DFT-PBE predicts that the (010) KCNS surface [Pbcm] (6.6 Å film) has an ionisation energy of 6.12 eV.
DFT-PBEsol gives the (11-20) surface of Na3I2Br [P-6m2] (4.3 Å film) a calculated min. direct gap of 4.142 eV.